First-principles data

[r2SCAN+rVV10] ordered Mg0.75Cd0.25Te [P-43m, cubic], indium on the magnesium site (In_{Mg}), an ordered alloy (remark: this charge state isn't settled): shortest In–Te separation, defect charge 0 = 2.97 Å, In displacement from the ideal lattice site, charge state 0 = 0.01 Å